{"formula": "In2GaPAs2", "sg": "Pm", "xc": "r2SCAN", "mean distance from In to its 4 nearest neighbours [Å]": 2.596, "mean distance from Ga to its 4 nearest neighbours [Å]": 2.469}
{"formula": "HPbSeBr", "sg": "C2/m, No. 12", "case": "Te-on-Br substitution, 1 out of 6", "xc": "DD-RSH-CAM", "calculated widest gap near the Fermi level [eV]": 1.721, "calculated gap between filled and empty levels [eV]": 0.000, "net spin moment of the cell [μB]": 1, "largest spin moment on one atom [μB]": 0.407}
{"formula": "Ra2LaOsO6", "sg": "Fm-3m, No. 225", "case": "neutral Cu interstitial, 30-atom supercell, elemental reference states", "xc": "r²SCAN+D3(BJ)", "remark": "not the ground state; doubtful: it includes the strain energy of another functional's geometry", "formation energy [eV]": 3.88}
{"formula": "PtPdNi3", "sg": "C2/m, No. 12", "case": "neutral Pd on the Ni site (next to 10 Ni and 2 Pt), 30-atom supercell, elemental reference states", "xc": "r²SCAN+rVV10", "remark": "doubtful: it includes the strain energy of another functional's geometry", "formation energy [eV]": 0.08}